Calculated properties

GeWO5 in I4mm / MACE-MPA-0 (machine-learned potential) / cell volume per atom 16.7 Å^3/atom